## As2GeK2 in Ibam, Ni on the Ge site (Ni_Ge)
r2SCAN+rVV10 with HSE06 band edges results
no-phonon line energy for hole trapping by the defect in charge state -1: 0.97 eV
reorganisation energy λ for hole capture by a centre of charge -1: 0.28 eV
avg. phonon energy (h⁺ capture at q = -1): 18 meV
lower-bound Huang-Rhys factor for capture of a hole by the defect with charge -1: 15.8
classical hole capture barrier (q = -1): 0.43 eV
luminescence peak if a centre of charge -1 captures a hole radiatively: 0.69 eV

## MgS2Zn in Pmc21, S monovacancy (V_S), 2a site at (0, 0.17, 0.39)
r2SCAN with HSE06 band edges results
no-phonon line energy for hole trapping by the defect in charge state 0: 1.99 eV
reorganisation energy λ for hole capture by a centre of charge 0: 1.23 eV
avg. phonon energy (h⁺ capture at q = 0): 20 meV
lower-bound Huang-Rhys factor for capture of a hole by the defect with charge 0: 60.5
classical hole capture barrier (q = 0): 0.12 eV
luminescence peak if a centre of charge 0 captures a hole radiatively: 0.76 eV

## O6P2Pt in Pmna, Cl on the O site (Cl_O), site multiplicity 8, Wyckoff letter i, coordinates 0.11, 0.26, 0.83
r2SCAN with HSE06 band edges results
no-phonon line energy for hole trapping by the defect in charge state 0: 2.20 eV
reorganisation energy λ for hole capture by a centre of charge 0: 1.51 eV
avg. phonon energy (h⁺ capture at q = 0): 36 meV
lower-bound Huang-Rhys factor for capture of a hole by the defect with charge 0: 41.6
classical hole capture barrier (q = 0): 0.08 eV

## zinc blende gallium(III) phosphide in F-43m, native P interstitial (P_i)
DFT-HSE06 results
remark: further charges may be stable
no-phonon line energy for hole trapping by the defect in charge state -1: 1.40 eV
reorganisation energy λ for hole capture by a centre of charge -1: 0.28 eV
avg. phonon energy (h⁺ capture at q = -1): 29 meV
lower-bound Huang-Rhys factor for capture of a hole by the defect with charge -1: 9.7
classical hole capture barrier (q = -1): 1.11 eV
luminescence peak if a centre of charge -1 captures a hole radiatively: 1.12 eV